1. Au2SiS3 [Cc]: r2SCAN meta-GGA average nearest-neighbor distance at the 4-coordinate Au site 2.682 Å
2. Au2ZnSnSTe3 [Cm, No. 8]: r2SCAN meta-GGA average nearest-neighbor distance at the 4-coordinate Au site 2.674 Å
3. Au2ZnSiS2Se2 [C2, No. 5]: HSE06 hybrid DFT average nearest-neighbor distance at the 4-coordinate Au site 2.622 Å